Calculated properties

| compound | functional | result |
|---|---|---|
| atomic oxygen on the Al monolayer supported on Ag/Pt(111) at a strain of -0.5% | r2SCAN (our DFT code, free layers: 3, k points: 12, layers: 6, spin orbit: False) | O adsorption energy at 1/4 ML -4.39 eV; O adsorption energy from 1/4 to 1/2 ML -4.83 eV |
| oxygen on a monolayer of Ir on Ir on Ru(0001) at +4% strain | PET-MAD (a learned potential) | O adsorption energy at 1/4 ML -3.05 eV; O adsorption energy from 1/4 to 1/2 ML -2.50 eV; O adsorption energy from 1/2 to 1 ML -1.63 eV; upright O vibration at 1/4 ML 407 cm⁻¹ |
| O/Rh(111) | BEEF-vdW (Quantum ESPRESSO) | O adsorption energy at 1/4 ML -1.72 eV; change in work function at 1/4 ML 0.76 eV; upright O vibration at 1/4 ML 458 cm⁻¹ |
| oxygen on Ni(111) | r2SCAN (VASP) | O adsorption energy at 1/4 ML -2.42 eV; O adsorption energy from 1/4 to 1/2 ML -1.62 eV; change in work function at 1/4 ML 0.93 eV; upright O vibration at 1/4 ML 524 cm⁻¹ |